Computed values

r²SCAN+rVV10 on rescaled rev-vdW-DF2 geometries run on substitutional Nb on one Si site 1.5 Å below the Si-terminated IrSi(011) surface, axes b < a < c (remark: the same calculation in rev-vdW-DF2 missed its lab check on pure metals; a whole plane shifted sideways, so it may depend on the slab's size; reference state: a whole plane shifted sideways, so it may depend on the slab's size) finished: E_seg (vs. equivalent site 4.5 Å deep, negative when this site is preferred) = 0.11 eV